reaction Mo(N(CH3)2)(NH2)* → Mo(N(CH3)2)* + NH2* on Mo/N-terminated β-Mo2N(001) | harmonic transition-state theory on r2SCAN+rVV10//rev-vdW-DF2 (remark: the same calculation in rev-vdW-DF2 missed its lab check on barriers) | log10 of the rate constant of the forward reaction in s⁻¹ at 200 °C 1.7 | log10 of the rate constant of the forward reaction in s⁻¹ at 300 °C 3.7 | log10 of the rate constant of the forward reaction in s⁻¹ at 400 °C 5.1 | log10 of the reverse rate constant in s⁻¹ at 300 °C, per site at unit coverages 11.9
reaction Mo((CH3)3CN)2(N(CH3)2)2* → Mo((CH3)3CN)(N(CH3)2)2* + (CH3)3CN* on Si-terminated hexagonal MoSi2(10-11) | harmonic transition-state theory on r2SCAN+rVV10//rev-vdW-DF2 (remark: the same calculation in rev-vdW-DF2 missed its lab check on barriers; the saddle has no imaginary mode on a rigid slab) | log10 of the rate constant of the forward reaction in s⁻¹ at 200 °C 8.4 | log10 of the rate constant of the forward reaction in s⁻¹ at 300 °C 9.1 | log10 of the rate constant of the forward reaction in s⁻¹ at 400 °C 9.6 | log10 of the reverse rate constant in s⁻¹ at 300 °C, per site at unit coverages -6.0 | log10 of the reactive uptake coefficient per gas-surface collision at T = 300 °C 0.0
the reaction Ir(acac)3* → Ir(CH3C(O)CC(CH3)O)(acac)2* + H* on Ir(111) precovered with 1.2 acac per nm², 1.61 nm² cell, acac: acetylacetonate | harmonic transition-state theory on rev-vdW-DF2 (remark: this method missed its lab check on clean surfaces' barriers; may be too fast, as any rise to the separated fragments isn't counted) | log10 of the rate constant of the forward reaction in s⁻¹ at 200 °C 11.4 | log10 of the rate constant of the forward reaction in s⁻¹ at 300 °C 11.8 | log10 of the rate constant of the forward reaction in s⁻¹ at 400 °C 12.1
CHNH(ads) → HCN(ads) + H(ads) on Si-terminated RhSi(011) (MnP type, axes b < a < c) | harmonic transition-state theory on optB88-vdW//rev-vdW-DF2 (remark: the same calculation in rev-vdW-DF2 missed its lab check on barriers) | log10 of the rate constant of the forward reaction in s⁻¹ at 200 °C -0.7 | log10 of the rate constant of the forward reaction in s⁻¹ at 300 °C 1.7 | log10 of the rate constant of the forward reaction in s⁻¹ at 400 °C 3.4 | log10 of the reverse rate constant in s⁻¹ at 300 °C, per site at unit coverages 4.9
the reaction CO2* → CO* + O* on Si-terminated Mo5Si3(110) | harmonic transition-state theory on RPBE//rev-vdW-DF2 (remark: the reactant is unbound in this method, so this means little) | log10 of the rate constant of the forward reaction in s⁻¹ at 200 °C 9.4 | log10 of the rate constant of the forward reaction in s⁻¹ at 300 °C 10.2 | log10 of the rate constant of the forward reaction in s⁻¹ at 400 °C 10.7
H$_{2}$(ads) → 2 H(ads) on Rh(111) with 6.0 preadsorbed I atoms per nm², 1.01 nm² surface supercell | harmonic transition-state theory on RPBE//rev-vdW-DF2 | log10 of the rate constant of the forward reaction in s⁻¹ at 200 °C 12.9 | log10 of the rate constant of the forward reaction in s⁻¹ at 300 °C 12.9 | log10 of the rate constant of the forward reaction in s⁻¹ at 400 °C 12.8 | log10 of the reverse rate constant in s⁻¹ at 300 °C, per site at unit coverages 11.0 | common logarithm of the reaction probability per surface collision from the gas phase at 300 °C, layer blocking not included -1.9
reaction Ni(dmap)2* + O* → Ni(CH3N(CH2)CH2CH(CH3)O)(dmap)* + OH* on Ni(111), dmap: 1-dimethylamino-2-propoxide | harmonic transition-state theory on RPBE//rev-vdW-DF2 | log10 of the forward rate constant in site⁻¹ s⁻¹ at 200 °C and unit coverages -3.5 | log10 of the forward rate constant in site⁻¹ s⁻¹ at 300 °C and unit coverages -0.7 | log10 of the forward rate constant in site⁻¹ s⁻¹ at 400 °C and unit coverages 1.3 | log10 of the reverse rate constant in s⁻¹ at 300 °C, per site at unit coverages 2.2
reaction Ru(CH3NC(CH3)NCH2)(Me-amd)* → Ru(Me-amd)* + CH3NC(CH3)NCH2* on Ru(0001), Me-amd: N,N'-dimethylacetamidinate | harmonic transition-state theory on optB88-vdW//rev-vdW-DF2 (remark: the same calculation in rev-vdW-DF2 missed its lab check on barriers) | log10 of the rate constant of the forward reaction in s⁻¹ at 200 °C 7.0 | log10 of the rate constant of the forward reaction in s⁻¹ at 300 °C 8.6 | log10 of the rate constant of the forward reaction in s⁻¹ at 400 °C 9.7 | log10 of the reverse rate constant in s⁻¹ at 300 °C, per site at unit coverages 6.7